crystal & method & remark & result \\
\hline
the gas-phase reaction AsMe2(nPr) → AsMe2 + nPr & a collision-limit estimate on PBE0-D3(BJ) & not checked against measurements & log10 of the upper limit to the high-pressure-limit rate constant (s⁻¹) at 200 °C -8.2; log10 of the upper limit to the high-pressure-limit rate constant (s⁻¹) at 300 °C -3.4; log10 of the upper limit to the high-pressure-limit rate constant (s⁻¹) at 400 °C 0.1 \\
gas-phase reaction MoEt4 → MoEt3 + Et & a collision-limit estimate on ωB97M-V//PBE0-D3(BJ) & not checked against measurements & log10 of the upper limit to the high-pressure-limit rate constant (s⁻¹) at 200 °C -6.6; log10 of the upper limit to the high-pressure-limit rate constant (s⁻¹) at 300 °C -1.8; log10 of the upper limit to the high-pressure-limit rate constant (s⁻¹) at 400 °C 1.4 \\
the gas-phase reaction WBr2 → WBr + Br & a collision-limit estimate on ωB97M-V//PBE0-D3(BJ) & not checked against measurements; a ground state's spin is unsure & log10 of the upper limit to the high-pressure-limit rate constant (s⁻¹) at 200 °C -25.0; log10 of the upper limit to the high-pressure-limit rate constant (s⁻¹) at 300 °C -17.9; log10 of the upper limit to the high-pressure-limit rate constant (s⁻¹) at 400 °C -12.9 \\
gas-phase reaction SnCl3(O2CH) → SnCl3 + O2CH & a collision-limit estimate on ωB97M(2)//PBE0-D3(BJ) & not checked against measurements & log10 of the upper limit to the high-pressure-limit rate constant (s⁻¹) at 200 °C -20.7; log10 of the upper limit to the high-pressure-limit rate constant (s⁻¹) at 300 °C -13.7; log10 of the upper limit to the high-pressure-limit rate constant (s⁻¹) at 400 °C -8.8 \\
gas-phase reaction Nb(nPr)F4 → NbF4 + nPr & a collision-limit estimate on ωB97M-V//PBE0-D3(BJ) & not checked against measurements & log10 of the upper limit to the high-pressure-limit rate constant (s⁻¹) at 200 °C -3.8; log10 of the upper limit to the high-pressure-limit rate constant (s⁻¹) at 300 °C 0.4; log10 of the upper limit to the high-pressure-limit rate constant (s⁻¹) at 400 °C 3.3 \\
gas-phase reaction [La(OSiMe3)3]2 → 2 La(OSiMe3)3 & a collision-limit estimate on ωB97M-V//PBE0-D3(BJ) & not checked against measurements & log10 of the upper limit to the high-pressure-limit rate constant (s⁻¹) at 200 °C -7.3; log10 of the upper limit to the high-pressure-limit rate constant (s⁻¹) at 300 °C -2.2; log10 of the upper limit to the high-pressure-limit rate constant (s⁻¹) at 400 °C 1.3 \\
gas-phase reaction B(SiH3)Cl2 → B(SiH3)Cl + Cl & a collision-limit estimate on CCSD(T)//PBE0-D3(BJ) & not checked against measurements & log10 of the upper limit to the high-pressure-limit rate constant (s⁻¹) at 200 °C -37.0; log10 of the upper limit to the high-pressure-limit rate constant (s⁻¹) at 300 °C -27.7; log10 of the upper limit to the high-pressure-limit rate constant (s⁻¹) at 400 °C -21.1 \\
gas-phase reaction Mg(OiPr)2 → Mg(OiPr) + OiPr & a collision-limit estimate on ωB97M(2)//PBE0-D3(BJ) & not checked against measurements & log10 of the upper limit to the high-pressure-limit rate constant (s⁻¹) at 200 °C -23.8; log10 of the upper limit to the high-pressure-limit rate constant (s⁻¹) at 300 °C -16.3; log10 of the upper limit to the high-pressure-limit rate constant (s⁻¹) at 400 °C -11.0 \\
gas-phase reaction Ru(CO)4(PEt3) → Ru(CO)3(PEt3) + CO & a collision-limit estimate on ωB97M(2)//PBE0-D3(BJ) & not checked against measurements & log10 of the upper limit to the high-pressure-limit rate constant (s⁻¹) at 200 °C 1.9; log10 of the upper limit to the high-pressure-limit rate constant (s⁻¹) at 300 °C 4.7; log10 of the upper limit to the high-pressure-limit rate constant (s⁻¹) at 400 °C 6.7 \\
gas-phase reaction GaEt3(OH2) → GaEt3 + H2O & a collision-limit estimate on ωB97M(2)//PBE0-D3(BJ) & not checked against measurements; at the collision or kT/h limit & log10 of the upper limit to the high-pressure-limit rate constant (s⁻¹) at 300 °C 13.1 \\
the gas-phase reaction NbF5(OMe2) → NbF5 + Me2O & a collision-limit estimate on CCSD(T)//PBE0-D3(BJ) & not checked against measurements & log10 of the upper limit to the high-pressure-limit rate constant (s⁻¹) at 200 °C 6.2; log10 of the upper limit to the high-pressure-limit rate constant (s⁻¹) at 300 °C 8.2; log10 of the upper limit to the high-pressure-limit rate constant (s⁻¹) at 400 °C 9.5 \\
gas-phase reaction BF3(PMe3) → BF3 + PMe3 & a collision-limit estimate on ωB97M(2)//PBE0-D3(BJ) & not checked against measurements & log10 of the upper limit to the high-pressure-limit rate constant (s⁻¹) at 200 °C 11.1; log10 of the upper limit to the high-pressure-limit rate constant (s⁻¹) at 300 °C 12.3; log10 of the upper limit to the high-pressure-limit rate constant (s⁻¹) at 400 °C 13.1 \\
gas-phase reaction GaF2(OH) → GaF(OH) + F & a collision-limit estimate on CCSD(T)//PBE0-D3(BJ) & not checked against measurements & log10 of the upper limit to the high-pressure-limit rate constant (s⁻¹) at 200 °C -39.8; log10 of the upper limit to the high-pressure-limit rate constant (s⁻¹) at 300 °C -29.9; log10 of the upper limit to the high-pressure-limit rate constant (s⁻¹) at 400 °C -22.9 \\
the gas-phase reaction CH2Cl2 → CHCl2 + H & a collision-limit estimate on ωB97M(2)//PBE0-D3(BJ) & not checked against measurements & log10 of the upper limit to the high-pressure-limit rate constant (s⁻¹) at 200 °C -27.4; log10 of the upper limit to the high-pressure-limit rate constant (s⁻¹) at 300 °C -19.6; log10 of the upper limit to the high-pressure-limit rate constant (s⁻¹) at 400 °C -14.1 \\
gas-phase reaction MnCp(CO)2(NH3) → MnCp(CO)2 + NH3 & a collision-limit estimate on ωB97M(2)//PBE0-D3(BJ) & not checked against measurements; far from the other functionals; a ground state's spin is unsure & log10 of the upper limit to the high-pressure-limit rate constant (s⁻¹) at 200 °C -1.9; log10 of the upper limit to the high-pressure-limit rate constant (s⁻¹) at 300 °C 1.7; log10 of the upper limit to the high-pressure-limit rate constant (s⁻¹) at 400 °C 4.3 \\
gas-phase reaction ZrCl3(OEt) → ZrCl3 + OEt & a collision-limit estimate on CCSD(T)//PBE0-D3(BJ) & not checked against measurements & log10 of the upper limit to the high-pressure-limit rate constant (s⁻¹) at 200 °C -35.5; log10 of the upper limit to the high-pressure-limit rate constant (s⁻¹) at 300 °C -26.0; log10 of the upper limit to the high-pressure-limit rate constant (s⁻¹) at 400 °C -19.3 \\
gas-phase reaction HfF4(NH3) → HfF4 + NH3 & a collision-limit estimate on CCSD(T)//PBE0-D3(BJ) & not checked against measurements & log10 of the upper limit to the high-pressure-limit rate constant (s⁻¹) at 200 °C 5.8; log10 of the upper limit to the high-pressure-limit rate constant (s⁻¹) at 300 °C 7.7; log10 of the upper limit to the high-pressure-limit rate constant (s⁻¹) at 400 °C 9.0 \\
gas-phase reaction Ti(NH2)(NMe2)3 → Ti(NH2)(NMe2)2 + NMe2 & a collision-limit estimate on r²SCAN-D4//PBE0-D3(BJ) & not checked against measurements & log10 of the upper limit to the high-pressure-limit rate constant (s⁻¹) at 200 °C -15.3; log10 of the upper limit to the high-pressure-limit rate constant (s⁻¹) at 300 °C -9.2; log10 of the upper limit to the high-pressure-limit rate constant (s⁻¹) at 400 °C -4.9 \\
gas-phase reaction InF2(OH) → InF(OH) + F & a collision-limit estimate on ωB97M(2)//PBE0-D3(BJ) & not checked against measurements & log10 of the upper limit to the high-pressure-limit rate constant (s⁻¹) at 200 °C -31.1; log10 of the upper limit to the high-pressure-limit rate constant (s⁻¹) at 300 °C -22.7; log10 of the upper limit to the high-pressure-limit rate constant (s⁻¹) at 400 °C -16.8 \\
gas-phase reaction ZnCl(OtBu) → Zn(OtBu) + Cl & a collision-limit estimate on ωB97M(2)//PBE0-D3(BJ) & not checked against measurements & log10 of the upper limit to the high-pressure-limit rate constant (s⁻¹) at 200 °C -31.4; log10 of the upper limit to the high-pressure-limit rate constant (s⁻¹) at 300 °C -23.0; log10 of the upper limit to the high-pressure-limit rate constant (s⁻¹) at 400 °C -17.1 \\
gas-phase reaction GeMe3(OSiH3) → GeMe3 + OSiH3 & a collision-limit estimate on PBE0-D3(BJ) & not checked against measurements & log10 of the upper limit to the high-pressure-limit rate constant (s⁻¹) at 200 °C -31.3; log10 of the upper limit to the high-pressure-limit rate constant (s⁻¹) at 300 °C -22.6; log10 of the upper limit to the high-pressure-limit rate constant (s⁻¹) at 400 °C -16.5 \\
gas-phase reaction ZnMe(nPr) → ZnMe + nPr & a collision-limit estimate on CCSD(T)//PBE0-D3(BJ) & not checked against measurements & log10 of the upper limit to the high-pressure-limit rate constant (s⁻¹) at 200 °C -14.8; log10 of the upper limit to the high-pressure-limit rate constant (s⁻¹) at 300 °C -9.0; log10 of the upper limit to the high-pressure-limit rate constant (s⁻¹) at 400 °C -4.9 \\
gas-phase reaction WF5(NMe2) → WF5 + NMe2 & a collision-limit estimate on r²SCAN-D4//PBE0-D3(BJ) & not checked against measurements & log10 of the upper limit to the high-pressure-limit rate constant (s⁻¹) at 200 °C -14.3; log10 of the upper limit to the high-pressure-limit rate constant (s⁻¹) at 300 °C -8.3; log10 of the upper limit to the high-pressure-limit rate constant (s⁻¹) at 400 °C -4.1 \\
gas-phase reaction Se(NEt2)2 → Se(NEt2) + NEt2 & a collision-limit estimate on ωB97M-V//PBE0-D3(BJ) & not checked against measurements & log10 of the upper limit to the high-pressure-limit rate constant (s⁻¹) at 200 °C 1.8; log10 of the upper limit to the high-pressure-limit rate constant (s⁻¹) at 300 °C 5.0; log10 of the upper limit to the high-pressure-limit rate constant (s⁻¹) at 400 °C 7.3 \\